Computed values

Calculations on monoclinic Hf₃Pt₄Zr in Pm with r²SCAN yield a Hf 5d PDOS per atom integrated over occupied states of 2.9, a hafnium 5d band centre (filled states only, Fermi level at zero) of -2.97 eV, a Zr 4d PDOS per atom integrated over occupied states of 3.0, a zirconium 4d band centre (filled states only, Fermi level at zero) of -2.77 eV, a Pt 5d PDOS per atom integrated over occupied states of 8.8 and a platinum 5d band centre (filled states only, Fermi level at zero) of -4.19 eV.

With r2SCAN+rVV10, we obtain for orthorhombic C₁₂H₈Br₂O in Ccc2 a shear modulus G of 4.4 GPa, an elastic modulus (E) of 11.5 GPa, a Poisson's ratio σ of 0.31, a calculated density of 2.01 g/cc, an inverse volume compressibility of 10.1 GPa and a universal anisotropic index of 1.2.

Calculations on tetragonal B₂Rh₅Y₂Zn in P4/mbm with r²SCAN yield a lightness (L*) of 76, a CIE a* of 0.00, a yellowness (b*) of 3 and a metric chroma C*_ab of 3.

With r²SCAN, we obtain for monoclinic Mo₂O₇Zn in P2₁ a ΔH_f of -1.95 eV/atom.